Simulation summary

When Ru₅Si₃ [Pbam, orthorhombic] (r2SCAN-relaxed structure, c < a < b) is calculated with HSE06 + Boltzmann transport with a constant mean free path (remark: not checked against measurements), the transverse ordinary magnetoresistance Δρ/ρ_0 (three-axis mean, B × mean free path = 100 T·nm) is 1.5 %, the transverse ordinary magnetoresistance Δρ/ρ_0 (three-axis mean, B × mean free path = 1000 T·nm) is 36 %, the orbital LMR at B × MFP = 100 T nm (mean of three axes) is 0.54 % and the orbital LMR at B × MFP = 1000 T nm (mean of three axes) is 15 %.

We ran HSE06 + Boltzmann transport with a constant mean free path on rhodplumsite (Rh₃Pb₂S₂) (r2SCAN-relaxed structure) (remark: not checked against measurements) and found that its transverse ordinary magnetoresistance Δρ/ρ_0 (three-axis mean, B × mean free path = 100 T·nm) is 1.1 %, its transverse ordinary magnetoresistance Δρ/ρ_0 (three-axis mean, B × mean free path = 1000 T·nm) is 31 %, its orbital LMR at B × MFP = 100 T nm (mean of three axes) is 0.74 % and its orbital LMR at B × MFP = 1000 T nm (mean of three axes) is 29 %.

When PtGe₂ [Pnnm, orthorhombic] (r2SCAN-relaxed structure, c < a < b) is calculated with HSE06 + Boltzmann transport with a constant mean free path (remark: not checked against measurements), the transverse ordinary magnetoresistance Δρ/ρ_0 (three-axis mean, B × mean free path = 100 T·nm) is 1.8 %, the transverse ordinary magnetoresistance Δρ/ρ_0 (three-axis mean, B × mean free path = 1000 T·nm) is 55 %, the orbital LMR at B × MFP = 100 T nm (mean of three axes) is 0.64 % and the orbital LMR at B × MFP = 1000 T nm (mean of three axes) is 16 %.

We ran PBEsol + Boltzmann transport with a constant mean free path on Mo3S4 [R-3] (r2SCAN structure) (remark: not checked against measurements) and found that its transverse ordinary magnetoresistance Δρ/ρ_0 (three-axis mean, B × mean free path = 100 T·nm) is 1.9 %, its transverse ordinary magnetoresistance Δρ/ρ_0 (three-axis mean, B × mean free path = 1000 T·nm) is 53 %, its orbital LMR at B × MFP = 100 T nm (mean of three axes) is 0.98 % and its orbital LMR at B × MFP = 1000 T nm (mean of three axes) is 23 %.

We ran r2SCAN + Boltzmann transport with a constant mean free path on Al₂NiSc [Cmcm, orthorhombic] (structure optimized with r2SCAN, axes chosen so that b > c > a) (remark: not checked against measurements) and found that its transverse ordinary magnetoresistance Δρ/ρ_0 (three-axis mean, B × mean free path = 100 T·nm) is 0.75 %, its transverse ordinary magnetoresistance Δρ/ρ_0 (three-axis mean, B × mean free path = 1000 T·nm) is 21 %, its orbital LMR at B × MFP = 100 T nm (mean of three axes) is 0.38 % and its orbital LMR at B × MFP = 1000 T nm (mean of three axes) is 10 %.

When Ta₂Co [I4/mcm, tetragonal] (r2SCAN-relaxed structure) is calculated with r2SCAN + Boltzmann transport with a constant mean free path (remark: not checked against measurements), the transverse ordinary magnetoresistance Δρ/ρ_0 (three-axis mean, B × mean free path = 100 T·nm) is 1.9 %, the transverse ordinary magnetoresistance Δρ/ρ_0 (three-axis mean, B × mean free path = 1000 T·nm) is 48 %, the orbital LMR at B × MFP = 100 T nm (mean of three axes) is 1.1 % and the orbital LMR at B × MFP = 1000 T nm (mean of three axes) is 25 %.

We ran r2SCAN + Boltzmann transport with a constant mean free path on Pt₃Sb₂ [Ibam, orthorhombic] (r2SCAN-relaxed structure, c < a < b) (remark: not checked against measurements) and found that its transverse ordinary magnetoresistance Δρ/ρ_0 (three-axis mean, B × mean free path = 100 T·nm) is 2.6 %, its transverse ordinary magnetoresistance Δρ/ρ_0 (three-axis mean, B × mean free path = 1000 T·nm) is 66 %, its orbital LMR at B × MFP = 100 T nm (mean of three axes) is 1.0 % and its orbital LMR at B × MFP = 1000 T nm (mean of three axes) is 19 %.

We ran r2SCAN + Boltzmann transport with a constant mean free path on C49 TiSi2 [Cmcm] (r2SCAN structure, axes a < c < b) (remark: not checked against measurements) and found that its transverse ordinary magnetoresistance Δρ/ρ_0 (three-axis mean, B × mean free path = 100 T·nm) is 2.4 %, its transverse ordinary magnetoresistance Δρ/ρ_0 (three-axis mean, B × mean free path = 1000 T·nm) is 59 %, its orbital LMR at B × MFP = 100 T nm (mean of three axes) is 1.6 % and its orbital LMR at B × MFP = 1000 T nm (mean of three axes) is 31 %.

We ran r2SCAN+SOC + Boltzmann transport with a constant mean free path on Heusler ScPd₂Sn (r2SCAN-relaxed structure) (remark: not checked against measurements) and found that its transverse ordinary magnetoresistance Δρ/ρ_0 (three-axis mean, B × mean free path = 100 T·nm) is 0.97 %, its transverse ordinary magnetoresistance Δρ/ρ_0 (three-axis mean, B × mean free path = 1000 T·nm) is 33 %, its orbital LMR at B × MFP = 100 T nm (mean of three axes) is 0.78 % and its orbital LMR at B × MFP = 1000 T nm (mean of three axes) is 22 %.

We ran HSE06 + Boltzmann transport with a constant mean free path on Nb₂CAs MAX phase (r2SCAN-relaxed structure) (remark: not checked against measurements) and found that its transverse ordinary magnetoresistance Δρ/ρ_0 (three-axis mean, B × mean free path = 100 T·nm) is 0.77 %, its transverse ordinary magnetoresistance Δρ/ρ_0 (three-axis mean, B × mean free path = 1000 T·nm) is 26 %, its orbital LMR at B × MFP = 100 T nm (mean of three axes) is 0.49 % and its orbital LMR at B × MFP = 1000 T nm (mean of three axes) is 14 %.

When rock-salt ScAs [Fm3̄m, cubic] (r2SCAN-relaxed structure) is calculated with r2SCAN + Boltzmann transport with a constant mean free path (remark: not checked against measurements), the transverse ordinary magnetoresistance Δρ/ρ_0 (three-axis mean, B × mean free path = 100 T·nm) is 1.3 %, the transverse ordinary magnetoresistance Δρ/ρ_0 (three-axis mean, B × mean free path = 1000 T·nm) is 75 %, the orbital LMR at B × MFP = 100 T nm (mean of three axes) is 0.089 % and the orbital LMR at B × MFP = 1000 T nm (mean of three axes) is 1.5 %.

We ran r2SCAN+SOC + Boltzmann transport with a constant mean free path on CaCu5-type SrCu₅ (r2SCAN-relaxed structure) (remark: not checked against measurements) and found that its transverse ordinary magnetoresistance Δρ/ρ_0 (three-axis mean, B × mean free path = 100 T·nm) is 2.6 %, its transverse ordinary magnetoresistance Δρ/ρ_0 (three-axis mean, B × mean free path = 1000 T·nm) is 55 %, its orbital LMR at B × MFP = 100 T nm (mean of three axes) is 1.2 % and its orbital LMR at B × MFP = 1000 T nm (mean of three axes) is 21 %.

We ran LAK + Boltzmann transport with a constant mean free path on LaRu₂Al₂B [P4/mmm, tetragonal] (r2SCAN-relaxed structure) (remark: not checked against measurements) and found that its transverse ordinary magnetoresistance Δρ/ρ_0 (three-axis mean, B × mean free path = 100 T·nm) is 1.5 %, its transverse ordinary magnetoresistance Δρ/ρ_0 (three-axis mean, B × mean free path = 1000 T·nm) is 56 %, its orbital LMR at B × MFP = 100 T nm (mean of three axes) is 0.47 % and its orbital LMR at B × MFP = 1000 T nm (mean of three axes) is 13 %.

When BaCu₄As₂ [R3̄m, rhombohedral] (r2SCAN-relaxed structure) is calculated with r2SCAN+SOC + Boltzmann transport with a constant mean free path (remark: not checked against measurements), the transverse ordinary magnetoresistance Δρ/ρ_0 (three-axis mean, B × mean free path = 100 T·nm) is 1.1 %, the transverse ordinary magnetoresistance Δρ/ρ_0 (three-axis mean, B × mean free path = 1000 T·nm) is 42 %, the orbital LMR at B × MFP = 100 T nm (mean of three axes) is 0.43 % and the orbital LMR at B × MFP = 1000 T nm (mean of three axes) is 13 %.

We ran PBEsol + Boltzmann transport with a constant mean free path on Hf₃Cu₄Si₂ [P6̄2m, hexagonal] (r2SCAN-relaxed structure) (remark: not checked against measurements) and found that its transverse ordinary magnetoresistance Δρ/ρ_0 (three-axis mean, B × mean free path = 100 T·nm) is 2.4 %, its transverse ordinary magnetoresistance Δρ/ρ_0 (three-axis mean, B × mean free path = 1000 T·nm) is 62 %, its orbital LMR at B × MFP = 100 T nm (mean of three axes) is 0.87 % and its orbital LMR at B × MFP = 1000 T nm (mean of three axes) is 14 %.

When Ta₂Se [P4/nmm, tetragonal] (r2SCAN-relaxed structure) is calculated with r2SCAN + Boltzmann transport with a constant mean free path (remark: not checked against measurements; without dispersion, so weakly bound layers or chains may lie too far apart), the transverse ordinary magnetoresistance Δρ/ρ_0 (three-axis mean, B × mean free path = 100 T·nm) is 2.5 %, the transverse ordinary magnetoresistance Δρ/ρ_0 (three-axis mean, B × mean free path = 1000 T·nm) is 76 %, the orbital LMR at B × MFP = 100 T nm (mean of three axes) is 0.76 % and the orbital LMR at B × MFP = 1000 T nm (mean of three axes) is 19 %.